gaseous IrOF, name: fluorooxoiridium
functional: G0W0@ωB97X-D3(BJ)//ωB97X-D3(BJ)
remark: not checked against measurements
vertical ionization energy from occupied level 1 (counted from the HOMO, degenerate levels as one): 10.3 eV
vertical ionization energy from occupied level 2 (counted from the HOMO, degenerate levels as one): 11.3 eV
vertical ionization energy from occupied level 3 (counted from the HOMO, degenerate levels as one): 15.1 eV
vertical ionization energy from occupied level 4 (counted from the HOMO, degenerate levels as one): 15.2 eV
vertical ionization energy from occupied level 5 (counted from the HOMO, degenerate levels as one): 16.9 eV
vertical ionization energy from occupied level 6 (counted from the HOMO, degenerate levels as one): 18.7 eV

bare (-111) surface of monoclinic ZrO2, C atom (bonded to 3 H and C; 2.3 Å above the adsorbate-free surface's top heavy atom) of intact adsorbed AlEt3, coverage 0.75 × 10¹⁴ cm⁻²
functional: r2SCAN+rVV10
r(C-H): 1.10 Å
r(C-C): 1.54 Å

zinc-blende GaSb, Te_Sb center, charge +1, atom: Sb with 4 Ga at 2.64 to 2.67 Å, 4.3 Å from the defect
functional: HSE06 ΔSCF on r2SCAN geometries
remark: such values missed their lab check, which had only other elements; one k-point can split like atoms by about 0.3 eV
Sb 3d core-level shift (CLS) referenced to the ideal bulk crystal: 0.23 eV

alpha-Ga2O3 [R-3c], interstitial Pd, with the pure elements as reservoirs
functional: rev-vdW-DF2 with HSE06 band edges
remark: a lower state may be missing; not checked against measurements
ΔH_f (E_F = E_VBM + E_g/2): 4.71 eV
equilibrium charge state for a mid-gap Fermi level: 2 e

amorphous InGaZnO4 of low density (4.75 g/cm³), O atom (bonded to 3 Ga; 2.75 Å from the defect) at an O vacancy (charge 0; the missing O was bonded to 2 In and 1 Ga; nearest metals In at 1.5 Å, Ga at 1.7 Å, Zn at 2.5 Å, In at 2.7 Å and Ga at 3.0 Å)
functional: r2SCAN meta-GGA
remark: such values missed their lab check; a learned potential made the glass; includes a lasting rearrangement of the glass
¹⁷O C_Q: 5.36 MHz
asymmetry parameter of the nuclear quadrupole interaction: 0.38

gaseous SnCl2(OMe2), name: dichloro(dimethyl ether)tin
functional: binary-encounter-Bethe (BEB) theory on Hartree-Fock orbitals with an ωB97M-V threshold
remark: this method missed its lab check
peak electron-impact total ionization cross section (TICS): 17.1 Å²

a free-standing (101) film of 6 cation layers cut from tetragonal (P42/nmc) Hf0.5Zr0.5O2, indexed on a 3.6 × 3.6 × 5.2 Å cell, Hf and Zr in alternate planes, 1×2 cell, bare, doped with 2 Y for Hf and 1 O vacancy per 90 Å² cell, dopants in the middle layers
functional: r2SCAN+rVV10
remark: not checked against measurements; its sign can depend on which middle layer the dopants took
vacuum-level step of the doped film minus that of the undoped film (each as the originally higher-level face minus the other): 0.06 eV

bare Ti(0001), N atom (in C4H10NSi; bonded to 2 C and Si) of reacted SiMe2(NMe2)2 (split into C4H10NSi (on Ti), 2 × H (on Ti) and C2H6N (on Ti)), coverage 0.84 per nm²
functional: r2SCAN+rVV10
remark: other products may be lower
r(N-C): 1.45 Å
r(N-Si): 1.73 Å
height z (z = 0 at the top heavy atom of the adsorbate-free surface): 3.7 Å